Calculated properties

Formula & System & Functional & Remark & Share of the mode's kinetic energy (on a Ga 2.31 Å from the defect's Be) & Angle of the motion from the c axis (for the defect's Be) [degrees] \\
\hline
GaN & Be-Ca pair (Beᵢ–Ca_Ga), charge +1, C1 but nearly Cs symmetry, local vibrational mode: the 8th highest of 9 found about its light atoms, in a phonon gap & r2SCAN & further local modes may be missing & 0.04 & 40 \\